Computed values

Crystal	Symmetry	Functional	Result	lab value
ZnAl2Se4	I-4	HSE	theoretical least direct gap 3.27 eV; density 4.24 g/cm³; energy above competing phases -17 meV/atom	band gap = 3.68 eV (single crystal, 10 K, direct, from A exciton series limit, E||c, excitonic reflection spectra), density = 4.37 g/cm³ (direct experimental density, not x-ray)
(001) tetragonal Al₅Co₂Hf surface	I4/mmm, #139	r²SCAN	surface energy 1.84 J/m2	-
monoclinic Hg₃Se₂S	Cc, #9	r2SCAN+rVV10	formation energy -0.22 eV/atom	-
(010) orthorhombic Cs₂TeO₄ surface	Pnma, #62	r2SCAN+rVV10	surface energy 0.31 J/m2	-